Calculations on a stack of α-In2Se3 (fourfold side down), α-In2Se3 (fourfold side up) and α-In2Se3 (fourfold side down) (bottom to top) in AbBcA CbAaC BcCaB stacking (site letters run upward through the stack, cations lowercase and anions uppercase) with rev-vdW-DF2 (remark: not checked against measurements; sensitive to the choice of valence shells) yield a layer-layer binding energy per vdW interface of 16.49 meV/Å^2.
Calculations on a heterobilayer with MoS₂ on top of polar CuBiP₂S₆ (2×2 overlayer on a 1×1 polar substrate strained to fit, Cu side up, substrate P↑ (toward MoS₂)) with optB86b-vdW (remark: not checked against measurements; this method probably binds layers somewhat too strongly) yield an interlayer binding energy of 20.96 meV/Å^2.